First-principles data

one cesium atom on free-standing monolayer 1H-MoSe2 with a vacancy of one molybdenum and all its six selenium neighbours, at the relaxed adatom position / r²SCAN+rVV10 (remark: this method missed its lab check) / out-of-plane distance from the centre plane of the sheet 3.02 Å
single Zr atom on free-standing ML 1T-PtS2 with a top-bottom S vacancy pair at the shortest possible separation, at the relaxed adatom position / r²SCAN+rVV10 (remark: this method missed its lab check) / out-of-plane distance from the centre plane of the sheet 1.41 Å
one Cs atom on free-standing monolayer 1H-MoS2 with three empty S columns about one ring, at the transition state for passing through / r²SCAN+rVV10 / out-of-plane distance from the centre plane of the sheet 0.00 Å / electrons lost by Cs according to Bader charge analysis 0.38 e / Hirshfeld atomic spin moment, Cs 0.05 μ_B / net spin moment 1 μ_B / shortest Cs–Mo distance d_min 2.50 Å / shortest Cs–S distance d_min 3.44 Å
one In atom on free-standing pristine monolayer WSe2 in the 1H phase, under 2% biaxial tension, transition state for permeation through the layer / r²SCAN+rVV10 / out-of-plane distance from the centre plane of the sheet 1.26 Å / electrons lost by In according to Bader charge analysis 0.78 e / Hirshfeld atomic spin moment, In 0.08 μ_B / net spin moment 1 μ_B / shortest In–Se distance d_min 2.41 Å / shortest In–W distance d_min 2.65 Å